DFT results

Q: What does r2SCAN give for the (11-20) surface of Cu2Ta [P6/mmm, no. 191] (4.2 Å film)?
A: The surface energy is 2.20 J/m².

Task: estimate the r2SCAN+SOC result for the (110) surface of InPtY2 [P4/mmm, no. 123] (10.0 Å film).
Answer: surface energy 0.96 J/m²

Q: What does r2SCAN give for the (10-10) surface of ZrCoC [P-62m] (5.1 Å film)?
A: The surface energy is 2.44 J/m².

Q: What does HISS give for the (100) surface of SrCuSF [P4/nmm] (5.8 Å film) (remark: doubtful: it includes the strain energy of another functional's geometry)?
A: The surface energy is 0.76 J/m².

Task: estimate the PBEsol result for the (11-20) surface of Ga4BAs4Sb [R3m, no. 160] (3.9 Å film).
Answer: surface energy 0.40 J/m²

Q: What does r2SCAN give for the (001) surface of AuPd3Cr [C2/c, no. 15] (6.8 Å film) (remark: not the ground state; doubtful: it includes the strain energy of another functional's geometry)?
A: The surface energy is 1.33 J/m².

Q: What does HSE06 give for the (010) surface of Mo11Ti [Cmmm, no. 65] (13.2 Å film) (remark: doubtful: it includes the strain energy of another functional's geometry)?
A: The surface energy is 3.22 J/m².

Task: estimate the PET-OMat-S (machine-learned potential) result for the (101) surface of Ni4Rh5 [I4/mmm, no. 139] (6.6 Å film).
Answer: surface energy 2.10 J/m²

Q: What does WC give for the (110) surface of In2Ti2O7 [C2/m] (15.6 Å film) (remark: doubtful: it includes the strain energy of another functional's geometry)?
A: The surface energy is 1.05 J/m².

Task: estimate the EAM (force field) result for the (100) surface of Zr2Ni2Au [P4/mbm] (10.4 Å film).
Answer: surface energy 1.72 J/m²

Q: What does BEEF-vdW give for the (110) surface of Ni2PdPtFe6 [P4mm, no. 99] (7.5 Å film) (remark: doubtful: it includes the strain energy of another functional's geometry)?
A: The surface energy is 2.01 J/m².

Task: estimate the r2SCAN result for the (010) surface of ordered ZnS0.6Se0.4 [Imm2, no. 44] (9.7 Å film).
Answer: surface energy 0.55 J/m²